{"formula": "Si4N4SeO", "sg": "Cm", "case": "neutral N interstitial, 30-atom cell", "xc": "HSE06@PBE", "theoretical HOMO-LUMO gap [eV]": 2.513, "total magnetization of the cell [Bohr magnetons]": 1, "largest local spin magnetic moment μ_spin [Bohr magnetons]": 0.275}
{"formula": "SrMgSe2", "sg": "R-3m", "case": "neutral Se vacancy, under -1.5% of biaxial strain in the (0001) plane ({111} on the underlying cubic axes), 28-atom cell", "xc": "HSE06@PBE", "theoretical HOMO-LUMO gap [eV]": 1.312}
{"formula": "rhombohedral Ge3 Si1", "sg": "R-3m, rhombohedral", "case": "Ga on the Ge site (GaGe) (site 2 of 3), under +1% of biaxial strain in the (0001) plane ({111} on the underlying cubic axes), 1 in 24", "xc": "DFT (PBE)", "theoretical HOMO-LUMO gap [eV]": 0.000}
{"formula": "orthorhombic Mo1 Si6 W2", "sg": "C222, orthorhombic", "case": "Nb on the W site (NbW), 12.5% Nb", "xc": "DFT-LDA", "theoretical HOMO-LUMO gap [eV]": 0.000}